Simulation summary

Crystal & Symmetry & System & Functional & Remark & Result \\
\hline
2H-WS$_2$ & - & S-site N complexed with W-site Ta, 2H polytype, at the measured lattice, charge 0, atom: Ta with 1 N at 2.03 Å and 5 S at 2.45 to 2.48 Å, part of the defect & PBEsol ΔSCF on r2SCAN geometries & such values missed their lab check, which had only other elements; the frozen core may make Ta's shifts 10 to 20% too large & Ta 4f binding energy minus that of tantalum substituting for tungsten in charge state -1 0.40 eV \\
ordered Hf$_{0.5}$Zr$_{0.5}$O$_2$ & Pc & Hf-site La complexed with Hf-site Ta, polar orthorhombic phase, Hf and Zr in alternate (001) planes, charge -2, atom: Ta with 7 O at 1.99 to 2.46 Å, part of the defect & HSE06 ΔSCF on r2SCAN geometries & such values missed their lab check, which had only other elements; the ground state's spin is unsure; the frozen core may make Ta's shifts 10 to 20% too large & Ta 4f binding energy minus that of tantalum substituting for hafnium in charge state +1 -2.71 eV \\
monoclinic ZrO$_2$ & - & Zr-site Ta complexed with a native O interstitial, charge -1, atom: Ta with 8 O at 1.97 to 2.44 Å, part of the defect & r2SCAN ΔSCF & such values missed their lab check, which had only other elements; the frozen core may make Ta's shifts 10 to 20% too large & Ta 4f binding energy minus that of tantalum substituting for zirconium in charge state +1 -0.64 eV; initial-state Ta 4f binding-energy shift with respect to the Ta_Zr defect with charge +1 -0.57 eV; final-state component of the Ta 4f CLS (vs. Ta_Zr with q = +1) -0.07 eV \\
monoclinic HfO2 & P21/c & Sn on Hf's site next to Ta on Hf's site, charge -1, atom: Ta with 7 O at 1.90 to 2.19 Å, part of the defect & PBEsol ΔSCF on r2SCAN geometries & such values missed their lab check, which had only other elements; the frozen core may make Ta's shifts 10 to 20% too large; less sure, as charge may have moved towards the hole & Ta 4f binding energy minus that of tantalum substituting for hafnium in charge state +1 -1.29 eV \\